Calculated properties

Task: estimate the r²SCAN result for 3C-SiC:N (F-43m, 1.56% of C sites, [N] = 7.6×10²⁰ cm⁻³) (neutral dopant in a -43m configuration, repeated periodically, cell clamped at the dopant-free r2SCAN lattice) (remark: not checked against measurements).
Answer: average N nearest-neighbor distance 1.915 Å, off-site displacement of the nitrogen atom 0.00 Å and average nearest-neighbor distance of the replaced atom in the undoped crystal 1.887 Å

Task: estimate the r2SCAN-D4//ωB97X-D3(BJ) result for gaseous Hf(EtCp) (name: (ethylcyclopentadienyl)hafnium) (remark: not checked against measurements; a ground state's spin is unsure).
Answer: adiabatic ionisation potential (AIP) 5.75 eV, adiabatic EA 0.53 eV and vertical detachment energy of the anion 0.50 eV

Task: estimate the r²SCAN result for an O atom (bonded to 1 In, 2 Ga and 1 Zn; 2.40 Å from the defect) at interstitial H (charge -1; as H on metal; nearest metals Ga at 1.8 Å, Zn at 1.9 Å, In at 2.0 Å, Ga at 3.3 Å and Zn at 3.7 Å) in amorphous indium gallium zinc oxide with an atomic ratio of In:Ga:Zn = 2:2:1 (remark: such values missed their lab check; a learned potential made the glass; usually not the lowest form at this charge).
Answer: C_Q(¹⁷O) -4.25 MHz and EFG asymmetry parameter η 0.67

Task: estimate the RPBE//rev-vdW-DF2 result for CHNCH on the Si-terminated (111) surface of CoSi2 (remark: the same calculation in rev-vdW-DF2 missed its lab check).
Answer: formation energy relative to CH4(g), NH3(g) and H2(g) 4.26 eV

Q: What does transition-state theory on r2SCAN+rVV10 give for HfCl4 adsorbed on a full inhibitor layer of acetic acid (bound by AcOH → C2H3O* + O* + ½ H2; 3.9 per nm²), less one molecule per cell, on bare Mo(110) (1.54 nm² cell, gas at 10 Pa) (remark: not checked against measurements; with estimated vibrations)?
A: The log10(θ) at adsorption-desorption equilibrium for the intact molecule, 250 °C, reactions ignored is 0.0.

Q: What does r2SCAN+rVV10 give for CN-for-Te substitution in a suspended 2H-MoTe2 monolayer (remark: such values missed their lab check)?
A: The trap level Et − Ev (0/+) is 0.68 eV, the trap depth Ec − Et (0/+) is 0.49 eV, the Fermi-level position of the +1/0 charge-state transition, with the vacuum level as zero is -4.40 eV, the trap level Et − Ev (-/0) is 1.13 eV, the trap depth Ec − Et (-/0) is 0.04 eV and the Fermi-level position of the 0/-1 charge-state transition, with the vacuum level as zero is -3.94 eV.

Q: What does HISS + transition-state theory with r2SCAN prefactors give for O-vacancy defect in low-density a-InGaZnO4 (4.75 g cm⁻³) (independent structural model 8 with 168 atoms) (remark: a learned potential made the glass; not checked against measurements; the highest saddle's energy is only estimated; corrected for the glass's own relaxation; a lower path may be missing)?
A: The log10 defect diffusivity (cm²/s), 100 °C, EF at conduction band minimum, trapping at q = 0 is -38.1, the log10 defect diffusivity (cm²/s), 200 °C, EF at conduction band minimum, trapping at q = 0 is -30.5, the log10 defect diffusivity (cm²/s), 300 °C, EF at conduction band minimum, trapping at q = 0 is -25.5 and the log10 defect diffusivity (cm²/s), 400 °C, EF at conduction band minimum, trapping at q = 0 is -22.0.

Q: What does ωB97M-V without VV10//ωB97X-D3(BJ) give for gaseous GeMe2(CF3) (name: dimethyl(trifluoromethyl)germanium) (remark: not checked against measurements)?
A: The isotropic static electronic polarizability is 11.1 Å3.

Q: What does binary-encounter-Bethe (BEB) theory on Hartree-Fock orbitals with an ωB97M-V threshold give for gaseous GaBr3(NHMe2) (name: tribromo(dimethylamine)gallium) (remark: not checked against measurements)?
A: The total electron ionization cross section at 12 eV is 0.923 Å², the total electron ionization cross section at 15 eV is 3.92 Å², the total electron ionization cross section at 20 eV is 8.94 Å², the total electron ionization cross section at 30 eV is 15.6 Å², the total electron ionization cross section at 50 eV is 20.8 Å² and the total electron ionization cross section at 70 eV is 21.6 Å².

Task: estimate the LAK result for Ti on Al's site in a stack of amorphous Al2O3 between Mo(110) electrodes (2.6 Å from the electrode's outer plane at interface 1, at a site bonded to 4 O, 8.9×10¹³ per cm²) (remark: one site in one model; another form of the defect shifts it differently; only its sign was checked against measurements).
Answer: shift of the metal/oxide barrier for electrons (positive toward higher effective work function) -0.13 eV

Q: What does HSE06-D3(BJ)//r2SCAN+rVV10 give for the reaction 2 P (top layer) → P2(g) + a dimer vacancy (desorption of a group V dimer) at the two atoms of one dimer (bare P and bare P) on clean Si(001)-2×1, strained by +3.0% in its plane, with its top layer of P (2.51 nm² cell) (remark: not checked against measurements; for the first to leave a perfect terrace; no saddle was found)?
A: The activation barrier is 5.33 eV.

Q: What does optB88-vdW//r2SCAN+rVV10 give for the reaction O-[C4H12NSi]* + Ru(acac)3 → O-Ru(acac)2* + [C4H12NSi]acac (Ru(acac)3 = tris(acetylacetonato)ruthenium) at a full inhibitor layer of bis(dimethylamino)dimethylsilane (bound by SiMe2(NMe2)2 + H* → SiC4H12N* + C2H7N; 2.1 per nm²), less one molecule per cell, on amorphous SiO2 film surface with an areal OH density of 4.1/nm² (1.45 nm² surface unit cell) (remark: not checked against measurements; one patch of a glass that a learned potential made; the reference layer relaxed to a lower form; the slab has a lower form)?
A: The transition-state level, with the zero of energy at the separated reactants is 1.92 eV, the activation barrier relative to the adsorbed state is 3.62 eV, the ΔE, separated reactants → adsorbed products is 0.74 eV and the overall reaction energy, separated reactants to separated products is 1.54 eV.